Calculated properties

Calculations on orthorhombic PdPtS2 [Pmna, orthorhombic] with r2SCAN yield a cell volume per atom of 19 Å3/atom.

With r2SCAN, we obtain for Sc2As [P4/nmm] a closest Sc–As contact distance of 2.75 Å and a shortest Sc–Sc distance of 2.82 Å.

With r2SCAN, we obtain for tetragonal EuPdAl4Si2 [P4/mmm, tetragonal] a Eu magnetic moment of 6.81 Bohr magnetons.

Calculations on tetragonal La2Cu3Sn6 [I4mm, tetragonal] with r2SCAN yield an E_form of -0.4 eV/atom.

With r2SCAN, we obtain for monoclinic Y5TiN6 [C2/m, monoclinic] an imaginary part of the interband dielectric function at 0.5 eV of 11, an imaginary part of the interband dielectric function at 0.75 eV of 2.9, an imaginary part of the interband dielectric function at 1 eV of 1.1, an imaginary part of the interband dielectric function at 1.25 eV of 0.42, an imaginary part of the interband dielectric function at 1.5 eV of 0.24 and an imaginary part of the interband dielectric function at 2 eV of 1.5.

With r2SCAN, we obtain for ZnIn [P63/mmc] a Zn 3d contribution to N(E_F) in states per eV per Zn atom of 0.009, an In 5s contribution to N(E_F) in states per eV per In atom of 0.092 and an In 5p contribution to N(E_F) in states per eV per In atom of 0.38.

With r2SCAN, we obtain for wurtzite aluminum arsenide [P63mc, hexagonal] a principal component of the electric field gradient at the aluminum site of 0.092 ×10²¹ V/m², an asymmetry parameter η of the Al EFG tensor of 0.00, a magnitude of C_Q(Al) of 0.326 MHz, a highest ν_NQR(Al) of 0.098 MHz, a principal component of the electric field gradient at the arsenic site of 0.77 ×10²¹ V/m² and an asymmetry parameter η of the As EFG tensor of 0.00.

Calculations on RbSrI2Cl [P4/mmm] with HSE06 yield a calculated smallest valence-to-conduction band separation at the same k-point of 4.87 eV, a calculated band gap with SOC of 4.41 eV and a calculated min. direct gap (incl. SOC) of 4.53 eV.

Calculations on the Mössbauer hyperfine parameters of 193Ir in tetragonal MgRh14Ir [P4/mmm, tetragonal] with r2SCAN yield an Ir IS vs. Ir metal of 0.80 mm/s.

With r²SCAN+rVV10, we obtain for monoclinic C18H10Cr2O6 [P21/c, monoclinic] an average net Bader charge per Cr atom of 1.19 e, an average net Bader charge per H atom of 0.12 e, an average net Bader charge per C atom of 0.21 e and an average net Bader charge per O atom of -1.23 e.

Calculations on monoclinic Na3Mn2PuSe6 [C2/m, monoclinic] with r2SCAN yield a calculated total gap width in the non-metallic spin channel of 2.34 eV.

Calculations on HfTi2Ag [P4/mmm] with r2SCAN yield a Hf 5d contribution to N(E_F) in states per eV per Hf atom of 0.24, a Ti 3d contribution to N(E_F) in states per eV per Ti atom of 0.99 and an Ag 4d contribution to N(E_F) in states per eV per Ag atom of 0.040.

Calculations on Ac2ScMoO6 [P21/c] with r²SCAN+U yield a b-axis electron effective mass of 0.75 mₑ, an electron effective mass in a direction tilted 2 degrees from the a axis of 1.3 mₑ and an electron mass 2° off the ab-plane normal of 11 mₑ.

With r²SCAN+rVV10 shifted to the HSE06 gap, we obtain for triclinic TlPuSiS4 [P-1, triclinic] a long-wavelength refractive index of 2.29, an ε_inf of 5.23, a refractive index at 589 nm of 2.37, a static electronic birefringence of 0.063, a birefringence at 589 nm of 0.076 and a V-number of 16.

Calculations on trigonal NaRaRhF6 [P312, trigonal] with r2SCAN yield an energy above the ground-state hull of 0.0 meV/atom, an E_coh of 4.34 eV/atom, a density of 4.95 g cm⁻³ and a ΔH_f (incl. SOC) of -2.873 eV/atom.

Calculations on triclinic Pb8Fe3F24 [P-1, triclinic] with r²SCAN+U yield a C24 of 1.0 GPa, a C25 of 3.6 GPa, a C26 of -0.3 GPa, a C34 of 11.7 GPa, a C35 of 6.8 GPa and a C36 of -2.4 GPa.

With r2SCAN, we obtain for orthorhombic Fe3N2 [Pbcm, orthorhombic] a Fe 3d orbital occupancy per atom of 6.4, a Fe 3d-band center vs. E_F (occupied states) of -3.50 eV, a N 2p orbital occupancy per atom of 4.4 and a N 2p-band center vs. E_F (occupied states) of -5.60 eV.

With r²SCAN+rVV10, we obtain for HfSnSe4 [C2/m] an E_form of -0.9 eV/atom.

With r²SCAN+rVV10, we obtain for Ba5As4 [Cmce] an energy above the ground-state hull of 0.0 meV/atom, an E_coh of 3.97 eV/atom and a density of 5.28 g cm⁻³.

Calculations on monoclinic HgSb2Se4 [C2/m, monoclinic] with r²SCAN+rVV10 yield an occupied Se 4p band centre relative to the VBM of -2.48 eV.

With r2SCAN, we obtain for orthorhombic Sc4CoSe [Pnma, orthorhombic] a product of resistivity and electron mean free path along the least favourable axis of 98.3 ×10⁻¹⁶ Ω m².

With r²SCAN+U, we obtain for tetragonal CaMg30TiO32 [P4/mmm, tetragonal] an energy above the ground-state hull of 33 meV/atom and a density of 3.62 g cm⁻³.

With r²SCAN+rVV10, we obtain for monoclinic C12H18N4O6 [P21/c, monoclinic] an E_form of -0.3 eV/atom.

Calculations on tetragonal Sr2MgNi3Sn4 [P-4m2, tetragonal] with r2SCAN yield a principal component of the electric field gradient at the strontium site of 2.65 ×10²¹ V/m², an asymmetry parameter η of the Sr EFG tensor of 0.28, a magnitude of C_Q(Sr) of 19.5 MHz, a highest ν_NQR(Sr) of 3.24 MHz, a principal component of the electric field gradient at the magnesium site of -0.26 ×10²¹ V/m² and an asymmetry parameter η of the Mg EFG tensor of 0.00.